Computed values

Within r²SCAN+rVV10, monoclinic Rb3Pb2NpS6 [C2/m, no. 12] is found to have an electron effective mass m* of 13.00 m_e.

CuP4S3I [Cmce] was studied in r²SCAN+rVV10, where its electron effective mass m* equals 2.10 m_e.

Within r²SCAN, monoclinic RbK3Cd2Pb2 [Pm, no. 6] is found to have an electron effective mass m* of 0.50 m_e.

Within r²SCAN, cubic In3Al5O12 [Ia-3d, no. 230] is found to have an electron effective mass m* of 0.31 m_e.

Ge4Se3S [Pmn21] was studied in r²SCAN, where its electron effective mass m* equals 0.45 m_e.

Within r²SCAN, orthorhombic TlPd2F5 [Imma, no. 74] is found to have an electron effective mass m* of 1.70 m_e.

monoclinic Ag2CuPdF6 [P2_1/c, no. 14] was studied in r²SCAN, where its electron effective mass m* equals 4.50 m_e.

NiGeTaO6 [P42nm] was studied in r²SCAN+U, where its electron effective mass m* equals 2.20 m_e.

orthorhombic RbURuO6 [Imma, no. 74] was studied in r²SCAN, where its electron effective mass m* equals 3.40 m_e.

orthorhombic Sr3MgSiN4 [Pnna, no. 52] was studied in r²SCAN, where its electron effective mass m* equals 0.42 m_e.

Within r²SCAN, diamond cubic Si [Fd-3m] is found to have an electron effective mass m* of 0.28 m_e. Measurements on it find an electron mass of 1.08 m_e (density-of-states).

CsAcMo2O7 [P4/mmm] was studied in r²SCAN+U, where its electron effective mass m* equals 2.50 m_e.

triclinic KLi3GeO4 [P-1, no. 2] was studied in r²SCAN, where its electron effective mass m* equals 0.54 m_e.

Na2TlPuO6 [P21/c] was studied in r²SCAN, where its electron effective mass m* equals 2.60 m_e.

Within r²SCAN+rVV10, triclinic Ag2PbRuCl8 [P-1, no. 2] is found to have an electron effective mass m* of 4.00 m_e.

monoclinic Na2Mg3F8 [C2/m, no. 12] was studied in r²SCAN, where its electron effective mass m* equals 0.59 m_e.

Within r²SCAN, Zr2TiSnO8 [P2] is found to have an electron effective mass m* of 2.50 m_e.

tetragonal CuCmOTe [P4/nmm, no. 129] was studied in r²SCAN, where its electron effective mass m* equals 1.50 m_e.

Mg3MoO6 [R-3] was studied in r²SCAN, where its electron effective mass m* equals 3.40 m_e.

orthorhombic BSe [Fmm2, no. 42] was studied in r²SCAN+rVV10, where its electron effective mass m* equals 0.38 m_e.

Within r²SCAN+rVV10, triclinic C20H26Cl4F2N8P4 [P-1, no. 2] is found to have an electron effective mass m* of 9.50 m_e.

Within r²SCAN+U+rVV10, monoclinic Rb2GaTiCl6 [C2/m, no. 12] is found to have an electron effective mass m* of 14.00 m_e.

monoclinic C4H7CdIN2OS2 [P2_1/c, no. 14] was studied in r²SCAN+rVV10, where its electron effective mass m* equals 3.70 m_e.

Na2SrP2S6·8H2O [C2/c] was studied in r²SCAN+rVV10, where its electron effective mass m* equals 1.20 m_e.